DFT results

Formula & Symmetry & System & Functional & Remark & Result \\
\hline
Rh-Ni-Cu-Al compound RhNiCu$_{2}$Al$_{4}$ & Imma & - & PBEsol & - & longitudinal speed of sound in a polycrystal 6.281 km/s; transverse speed of sound in a polycrystal 3.330 km/s; elastic Debye temperature 475.3 K \\
NpIr2Si2 & P4/nmm & - & PBEsol & not the ground state; without LO-TO splitting & highest zone-center phonon frequency 461 cm⁻¹ \\
In3AlN3Sb & Pm & - & r²SCAN & - & formation energy -0.18 eV per atom \\
C$_{4}$H$_{12}$Si & Pnma & external pressure of 6 GPa & SevenNet-l3i5+D3(BJ) (machine-learned potential) & - & volume 6.6 Å³ per atom \\